Simulation summary

HSE06-D3(BJ)//r2SCAN+rVV10 predicts that bis(ethylcyclopentadienyl)ruthenium adsorbed on a full inhibitor layer of butyltrihydroxysilane (bound by Si(nBu)(OH)3 + H* → SiC4H11O2* + H2O; 2.8 per nm²), less one molecule per cell, on a-SiO₂ with a surface OH coverage of 4.1 per nm² (lateral cell area: 1.45 nm²) (remark: not checked against measurements; one patch of a glass that a learned potential made; the slab has a lower form) has an adsorption energy of the intact molecule, negative when bound of -1.11 eV.